DFT results

## Ca$_{2}$(O$_{2}$)F$_{2}$(11-2) slab in C2/m, No. 12
r²SCAN+rVV10 results
surface formation energy: 0.83 J/m^2

## pyrochlore lanthanum hafnate(111) slab in Fd-3m, No. 227
r²SCAN results
remark: may be polar
surface formation energy: 1.57 J/m^2

## double perovskite Sr$_{2}$VMoO$_{6}$(311) slab
r²SCAN results
surface formation energy: 1.44 J/m^2

## TaIrGe in F-43m, (331) surface
r²SCAN results
remark: may be polar
surface formation energy: 2.52 J/m^2